DFT results

SnPt2S2Se4 (C2/m), sheet, 1 layer by HSE06+D3 => ionization potential (IP) 6.51 eV
W₂Ti₂CN (I4̄m2), (100) surface plane, film thickness 6.3 Å by DFT (PBEsol) (remark: doubtful: this method may have relaxed the cell to another structure than the given one) => vacuum work function 4.15 eV
SrZn2 (P6/mmm), (10-11) surface, 14.2 Å film by r²SCAN+SOC => N(E) within ~0.2 eV of EF 0.799 states/eV per atom
AlPt₃Fe₂ (Cmmm), neutral Al-on-Fe antisite (AlFe) (site 1 of 3), 36-site supercell by DFT (PBEsol) => N(E) within ~0.4 eV of EF 0.645 states/eV per atom, spin polarization near EF -50.90 %, total spin moment per cell 34.86 Bohr magnetons, max. atomic spin moment ms 2.952 Bohr magnetons
VHfSe₃Te (Cm) by MS-PBEl => computed band gap 0.00 eV
Cu₂V₃ (I4/mmm), (001) surface plane, film thickness 20.6 Å by BLYP => computed band gap 0.00 eV
Bi₂CuTi₄ (I4/mcm), (100) surface plane, film thickness 10.5 Å by HISS (remark: doubtful: it includes the strain energy of another functional's geometry) => surface energy per unit area 1.31 J m-2
SrP₄ (P2₁/c), neutral P monovacancy (VP) (3-fold site), 30-site supercell by DFT (r2SCAN) => average outward displacement of the defect's nearest neighbors -0.162 angstrom, maximum host-atom displacement Δr_max 0.986 angstrom
Li2PbF6 (R3) by HISS => computed energy separation between the highest filled and lowest empty states 6.462 eV
TiCu2Al (Fm-3m), Zr substituting for Ti, 1 in 8 by DFT (PBEsol) => N(E) within ~0.4 eV of EF 0.449 states/eV per atom
PtSrBaSi, slab model of the (112̄0) surface, ca. 11 Å thick, in the ordered crystal's own setting, outermost Ba sites occupied by Ca by HISS+SOC => computed band gap 0.00 eV
Sn₂Cu₂PdNi₃ (Pn3̄m) by DFT (r2SCAN) => E_f -0.14 eV/atom
In3GaSe2S2 (P3m1), neutral In vacancy (site 2 of 6), 48-atom cell by DFT (LDA) (remark: doubtful: the moment doesn't fit the electron count, so bands are partly filled on this k-mesh) => total spin moment per cell 0.775 Bohr magnetons, max. atomic spin moment ms 0.229 Bohr magnetons
ZnPtCe (Pnma) by PET-OMat-S (machine-learned potential) => mean atomic volume 20.4 Å^3/atom
Cd₇S₆Se (P1) by N12 => computed largest spacing between adjacent energy levels near the Fermi level 1.152 eV, computed energy separation between the highest filled and lowest empty states 1.152 eV
Y8As3PS3 (R-3m) by DFT (r2SCAN) => lattice constant a 7.983 angstrom, c 19.65 angstrom
ZrPt7Si2 (I4/mmm), (100) surface, 7.9 Å film by DFT (PBEsol) => surface energy per unit area 2.16 J m-2
ordered In₀.₂₅Ga₀.₇₅Se (P2/m) by rVV10 => K0 30 GPa
Li2HgBr4 (P-42m), Sb substituting for Hg, 1 in 4 by r²SCAN+D3(BJ)-ATM => total spin moment per cell 1 Bohr magnetons, max. atomic spin moment ms 0.440 Bohr magnetons
SnCo₃Ta₂, slab model of the (101̄0) surface, thickness ≈ 13 Å, indices referred to the ordered cell by vdW-DF3-opt2 => vacuum work function 4.70 eV
MgGeN2 (P21/c) by DFT (PBEsol) => mean atomic volume 12.4 Å^3/atom
AlLa₅Mg₄ (P4/mmm), (110) surface plane, film thickness 8.2 Å by hybrid DFT (HSE06) => vacuum work function 3.21 eV
NiCoTiZrGe₂ (Pm) by DFT (LDA) (remark: doubtful: it includes the strain energy of another functional's geometry) => mixing enthalpy with respect to Pmc21 Zr₂CoNiGe₂ and Pmc21 Ti₂CoNiGe₂ 16.69 meV per atom
Al₂CuNiPt₂Ti₂ (P4̄m2), Ag at the Ni position (AgNi), site fraction 1/4 by N12 => substitution energy 1.04 eV